4H-SiC, Ru dopant on a C site, Wyckoff 2a site, 4-fold coordinated by Si, mean neighbour distance 1.89 Å | DFT-HSE06 (remark: less sure for a partly filled d or f shell; a charge may not be stable; the host's gap may be too narrow) | acceptor level (0/-) above Ev: 2.83 eV | acceptor level (0/-) below Ec: 0.31 eV | double acceptor level (-/2-) above Ev: 2.90 eV | double acceptor level (-/2-) below Ec: 0.24 eV
an isolated pair of neutral Kr and Lu atoms, lowest electronic state found, relative to the separate atoms | scalar-relativistic ωB97M-V (remark: not checked against measurements) | pair interaction energy at an interatomic distance of 0.35 Å: 8754.3 eV | pair interaction energy at an interatomic distance of 0.4 Å: 5960.2 eV | pair interaction energy at an interatomic distance of 0.45 Å: 4198.8 eV | pair interaction energy at an interatomic distance of 0.5 Å: 3024.8 eV | pair interaction energy at an interatomic distance of 0.6 Å: 1592.8 eV | pair interaction energy at an interatomic distance of 0.7 Å: 889.0 eV
the aqueous cleavage of the Si-O bond of Si(CH3)(OH)2-OSiH3 (a cluster model of a low-k organosilicate) by H2F3⁻, 3 further explicit waters, etchant at 1 mol/L, associative path | ωB97M-V/SMD//B3LYP-D4 (remark: this method missed its lab check) | Δ‡G at 25 °C (greatest increase from the reactants or any preceding local minimum): 51.7 kJ/mol | log₁₀(k_TST/s⁻¹) per bond (25 °C, [etchant] = 1 M): 3.7 | log10 of the bimolecular Eyring rate constant per bond (L mol⁻¹ s⁻¹, 25 °C, dilute limit): 3.7
Hf-N bond-breaking reaction in wet etching of an oxidized hafnium nitride surface (modeled as the cluster Hf(OH)3-NHHf(OH)3) by aqueous H3PO4, 3 additional explicit waters, etchant concentration 1 mol/L, via initial coordination of the entering group to the metal | ωB97M-V/C-PCM//B3LYP-D4 (remark: this method missed its lab check; includes the metal's uptake of water; the metal may hold too few waters; forms with a further bridge, which can be much lower, were left out) | Gibbs free energy of the reactant complex relative to the separated reactants at 25 °C: -138.1 kJ/mol | free energy of the Hf–O bond-forming transition state TS1 relative to the isolated reactants at 25 °C: -133.0 kJ/mol | ΔG(separated reactants → intermediate) at 25 °C, with the bond still intact and a new ligand other than water on the metal: -213.4 kJ/mol | Gibbs free energy of the product complex relative to the separated reactants at 25 °C: -265.2 kJ/mol
V_O in a-InGaZnO4, 168-atom cell, configuration 4 | HISS + transition-state theory with r2SCAN prefactors (remark: a learned potential made the glass; not checked against measurements; the highest saddle's energy is only estimated) | log10 of the defect diffusion coefficient in cm²/s for charge state +2 at 100 °C: -23.1 | log10 of the defect diffusion coefficient in cm²/s for charge state +2 at 200 °C: -18.4 | log10 of the defect diffusion coefficient in cm²/s for charge state +2 at 300 °C: -15.5 | log10 of the defect diffusion coefficient in cm²/s for charge state +2 at 400 °C: -13.4
polar orthorhombic (space group No. 29) Hf0.5Zr0.5O2 co-substituted with Gd (6.25% of cation sites) and Ce (3.12% of cation sites) plus compensating O-site vacancies (1.56% of O sites), zero external stress, one Zr15Hf14Gd2CeO63 SQS supercell, one domain, index 1 for the long axis and 3 for the polar axis, pointing along P relative to fluorite | DFT (LDA) (remark: not checked against measurements) | piezoelectric coefficient e33: -1.50 C/m2 | piezoelectric coefficient e31: -0.70 C/m2 | piezoelectric coefficient e32: -1.50 C/m2 | piezoelectric coefficient e15: -0.03 C/m2 | piezoelectric coefficient e24: 0.75 C/m2
isolated slab of 6 cation layers cut parallel to the (001) plane of β-Ga2O3 (space group C2/m), hkl for a 12.2 × 3.0 × 5.8 Å cell, 2×1 in-plane cell, +2 HCl per face per 37 Å² | r2SCAN+rVV10 (remark: the same calculation in HSE06 missed its lab check; sensitive to the arrangement of H; the k-mesh can miss a band edge) | IP (bulk VBM, average of both sides): 8.11 eV
(-111)-oriented monoclinic ZrO2 after surface hydroxylation (4.5 × 10¹⁴ OH/cm² in bridging sites), surface O atom (bonded to O and 3 Zr; 1.1 Å below the adsorbate-free surface's top heavy atom) beside reacted F2 (split into 2 × F (on Zr)), surface concentration Γ = 0.75 nm⁻² | PBEsol ΔSCF on r2SCAN+rVV10 geometries (remark: its lab check passed, but had no case like this; other products may be lower; less sure, as electrons probably drifted into a level that the hole pulls down) | binding energy Eb of the oxygen 1s level with respect to the vacuum level of the surface without adsorbates (calibrated to one measured line): 537.80 eV | O 1s chemical shift referenced to the substrate's own O 1s line: 2.97 eV
isolated B⁰–Si⁰ atom pair, most stable electronic state found within the spin-unrestricted approach | scalar-relativistic r2SCAN (remark: spin-contaminated, so the true ground state's may differ) | number of unpaired electrons (nα − nβ) at r = 1.3 Å: 1 | number of unpaired electrons (nα − nβ) at r = 1.4 Å: 1
gas-phase YBr homolysis to Y and Br | r2SCAN-D4//ωB97X-D3(BJ) (remark: not checked against measurements; includes a large, rough spin-orbit shift; an atom's spin-orbit lowering may be too small) | energy required to break the bond at T = 0 K: 4.32 eV
gas-phase dissociative ionization e⁻ + Fe(CO)3(NMe3) → Fe(CO)2(NMe3)⁺ + CO + 2 e⁻ | r2SCAN-D4//ωB97X-D3(BJ) (remark: not checked against measurements; a ground state's spin is unsure) | 0 K thermochemical threshold energy: 8.23 eV
gas-phase abstraction Ru(dmpd)2 + CH3 → Ru(CH3C(CH2)CHC(CH2)CH2)(dmpd) + CH4, dmpd: 2,4-dimethylpentadienyl | ωB97M-V//ωB97X-D3(BJ) (remark: this method missed its lab check on transition metals' reaction enthalpies) | ΔH of reaction at 298 K: -35.1 kJ/mol | Gibbs free energy of the products relative to the reactants at 100 °C and 1 bar: -37.9 kJ/mol | Gibbs free energy of the products relative to the reactants at 200 °C and 1 bar: -38.0 kJ/mol | Gibbs free energy of the products relative to the reactants at 300 °C and 1 bar: -37.8 kJ/mol | Gibbs free energy of the products relative to the reactants at 400 °C and 1 bar: -37.5 kJ/mol
CH3NH2(ads) → CH3NH(ads) + H(ads) on the Ni(111) surface | r2SCAN+rVV10//rev-vdW-DF2 (remark: the same calculation in rev-vdW-DF2 missed its lab check) | activation energy from the adsorbed reactant: 1.26 eV | TS energy vs. gas-phase reactant: 0.02 eV
self-trapped holes (peroxide, charge state +2) in amorphous Ga-Zn-O (Ga:Zn = 1:5), within a few Å of an O atom contributing to the VBM, initially fourfold coordinated by Zn (1.91, 1.92, 2.06, 2.08 Å) | HISS (remark: a learned potential made the glass; not checked against measurements, and a related check on crystals missed; a single hole may be bound too weakly; one site in one model; a lower form of another sort isn't counted) | effective two-electron correlation energy (U_eff): -0.47 eV
polar orthorhombic (Pca21) Hf0.5Zr0.5O2 with Ti on 6.25% of the cation sites, (001) film at +2% biaxial strain, one quasi-random Hf15Zr15Ti2O64 cell, single domain, axis 1 the long one and 3 along the polarization as counted from fluorite | DFT-r2SCAN (remark: not checked against measurements) | piezoelectric strain coefficient d33,f of a clamped thin film, normal to the film plane: -6.71 pm/V
Re(0001) with a terrace F density of 1.0 per nm², etch step *ReF + *F → ReF2(g) (the Re is an adatom, and takes F from the terrace), 1.05 nm² slab cell | rev-vdW-DF2//r2SCAN+rVV10 (remark: not checked against measurements; a higher saddle may lie on the way; the open-shell product is less sure) | overall activation barrier including product desorption (maximum energy increase from any state to a subsequent one): 5.90 eV
P42/nmc-phase HfO2 whose cation sites are 3.12% Ba and whose O sites are 1.56% vacant, the vacancies compensating the dopant, Hf31BaO63 SQS supercell, one configuration, matched to the polar phase's (111) plane at +2% biaxial strain, own lowest-energy orientation | r2SCAN+rVV10 (remark: the tetragonal cell is distorted, and is tetragonal only on average) | mean Ba charge state from Bader partitioning, positive for electron loss: 1.54 e | mean Hf charge state from Bader partitioning, positive for electron loss: 2.73 e | mean O charge state from Bader partitioning, positive for electron loss: -1.37 e
BuSH adsorbed on Si(111), with one H on each top Si atom, adsorbed without dissociation, 0.87/nm² | r2SCAN+rVV10 | deformation energy of the surface: 0.00 eV | distortion energy of the adsorbate, E_dist,ads: 0.00 eV | interaction energy of the strained adsorbate and surface in the distortion/interaction analysis: -0.32 eV | E_ads,nl (nonlocal dispersion part of the adsorption energy): -0.26 eV
wurtzite ZnO (P63mc), pair made of a Zn vacancy defect and a Si dopant on a Zn site, charge +1, spin 1/2, about C1 symmetry, nucleus: O with 3 Zn at 2.00 to 2.01 Å, with the most spin | DFT-HSE06 | p-orbital spin population in the atom's PAW sphere: 0.689 electrons
lone Co atom on a substrate-free pristine 1T-PtS2 single layer | r2SCAN+rVV10 (remark: this method missed its lab check) | E_bind at the most favourable binding site, free-atom reference, positive when bound: 3.22 eV | saddle-point energy for permeation relative to the free atom: -0.79 eV | E_f at the lowest-energy site (μ_Co = bulk Co): 1.67 eV | E_f of the penetration transition state (μ_Co = bulk Co): 4.11 eV
InP (F-43m), mode I cleavage on (110), cleaved between atomic layers 2.09 Å apart, each surface terminated by both In and P | DFT-r2SCAN | rigid-body separation energy E_sep at a crack opening of 0.15 Å: 0.058 J m-2 | rigid-body separation energy E_sep at a crack opening of 0.3 Å: 0.201 J m-2 | rigid-body separation energy E_sep at a crack opening of 0.45 Å: 0.391 J m-2 | rigid-body separation energy E_sep at a crack opening of 0.6 Å: 0.604 J m-2 | rigid-body separation energy E_sep at a crack opening of 0.64 Å: 0.662 J m-2 | rigid-body separation energy E_sep at a crack opening of 0.8 Å: 0.891 J m-2
SiH2Cl2(ads) → SiHCl2(ads) + H(ads) on the Cu(111) surface | r2SCAN+rVV10//rev-vdW-DF2 (remark: not checked against measurements) | reaction energy E_rxn, non-interacting separate adsorbates: -0.42 eV
a free-standing (112) film of 10 cation layers cut from anatase (I41/amd) TiO2, bare | r2SCAN on r2SCAN+rVV10 geometries (remark: not checked against measurements; these methods wrongly put other TiO2 phases below rutile) | relative energy with respect to the bulk rutile phase (P42/mnm): 137.7 meV per cation | parent-crystal energy referenced to the bulk P42/mnm rutile phase: -42.5 meV per cation
NiSi (Pnma), Ru migration by the interstitial mechanism, axes b < a < c | DFT-r2SCAN (remark: not checked against measurements) | Em along [010]: 3.07 eV | upper bound on Em for in-plane migration in (001): 3.54 eV | upper bound on the barrier to 3D long-range migration, Em: 3.60 eV | highest saddle-point energy along the Ru diffusion path relative to bulk Ru: 3.65 eV | energy cost of the true interstitial over the most stable form, where it replaces a host atom on its site: 2.17 eV | activation energy for migration as a true interstitial, with no stop on a host atom's site: 1.71 eV
Si3H8* decomposition to SiH3SiHSiH3* + H* on the Si termination of C49-TiSi2(021) in the a < c < b cell setting | rev-vdW-DF2 (remark: further bonds break past the saddle) | Si–H distance in the transition state, breaking bond: 1.89 Å | TS imaginary mode frequency with a frozen slab (absolute value): 34 1/cm | net charge on the adsorbate at the saddle point (Bader partitioning): -0.69 e | ΔZPE‡ (forward): -0.01 eV
brookite-type TiO2 in which zirconium replaces 3 of the titanium atoms in 8 formula units, P1, one SQS, σij = 0 | r2SCAN+rVV10 (remark: not checked against measurements; the brookite cell is partly reconstructed; the brookite cell's phonons weren't tested) | average Ti bond length: 1.944 Å | effective CN of Ti atoms: 5.6 | average Zr bond length: 2.097 Å | effective CN of Zr atoms: 6
OH-terminated α-cristobalite SiO2(101) bearing 4.9 single Si–OH groups per square nanometer, C atom (in C4H8O; bonded to 2 H and 2 C; one of 2 alike) of reacted butanal (turned into C4H9O2 (with OH from the slab, on Si)), surface concentration Γ = 0.61 nm⁻² | r2SCAN+rVV10 (remark: other products may be lower) | C–H bond length: 1.09 Å | bond distance R(C–C): 1.52 Å | height above the topmost non-hydrogen atom of the adsorbate-free surface: 1.7 Å
bare Pt(111), reaction Ru(tmm)(CO)3 → Ru(tmm)(CO)2* + CO* (Ru(tmm)(CO)3 = tricarbonyl(trimethylenemethane)ruthenium) at a full inhibitor layer of (dimethylamino)trimethylsilane (bound by SiMe3(NMe2) → SiC5H14N* + ½ H2; 1.8 per nm²), 1.67 nm² cell, gas at 10 Pa | transition-state theory on rev-vdW-DF2//r2SCAN+rVV10 (remark: not checked against measurements; from a constrained structure, not a true saddle; the inhibitors move aside, over an unknown barrier; the top may be a constrained point on the way into the layer; with estimated vibrations) | log10 of the net turnover frequency in s⁻¹ at 150 °C, neglecting competing reactions: -10.4 | log10 of the net turnover frequency in s⁻¹ at 250 °C, neglecting competing reactions: -8.7 | log10 of the net turnover frequency in s⁻¹ at 350 °C, neglecting competing reactions: -7.6
Si(GeH3)2(OH)–GeH3 + H2O (aqueous Si–Ge cleavage, SiGe cluster model), associative mechanism, in pure water, 3 extra water molecules treated explicitly | ωB97M-V/C-PCM//B3LYP-D4 (remark: this method missed its lab check) | Gibbs free energy of the reactant complex relative to the separated reactants at 25 °C: 18.9 kJ/mol | Gibbs free energy of the first intermediate (adduct) relative to the separated reactants at 25 °C: 87.3 kJ/mol | Gibbs free energy change from the isolated reactants to the second transition state (hydrogen transfer) at 25 °C: 95.8 kJ/mol | Gibbs free energy of the second intermediate (adduct) relative to the separated reactants at 25 °C: 91.2 kJ/mol | G(TS3, Si-Ge breaking + H transfer) − G(separated reactants) at 25 °C: 96.0 kJ/mol | ΔG(INT3) vs. separated reactants (bond broken, new group on the center, 25 °C): 78.7 kJ/mol
beta-Si3N4 (0001) surface, 6.0 NH2/nm² + 6.0 NH/nm², reaction N-H* + Ta(NMe2)5 → N-Ta(NMe2)4* + HNMe2 (first ligand exchange), in-plane supercell area 1.50 nm² | HSE06-D3(BJ)//r2SCAN+rVV10 (remark: not checked against measurements; includes a rearrangement after desorption) | desorption energy of the gaseous product: -0.73 eV
solid C9H27ClSi4 (SMILES C[Si](C)(C)[Si](Cl)([Si](C)(C)C)[Si](C)(C)C), molecular crystal, space group Pa-3, 8 formula units per primitive cell | r2SCAN-D4//rev-vdW-DF2 (remark: the same calculation in rev-vdW-DF2 missed its lab check on differences between like compounds) | static energy of sublimation ΔE_sub, phonons and molecular vibrations excluded: 84.0 kJ/mol | ΔH_subl at 298 K (est., static energy less 2RT): 79.1 kJ/mol | D4 dispersion contribution to the static sublimation energy: 59.7 kJ/mol
gas-phase reaction SiH2Cl2 → SiCl2 + H2 | rev-vdW-DF2//PBE0-D3(BJ) (remark: the same calculation in ωB97M-V missed its lab check on main-group barriers) | Eyring activation enthalpy at 298 K (single step): 271.9 kJ/mol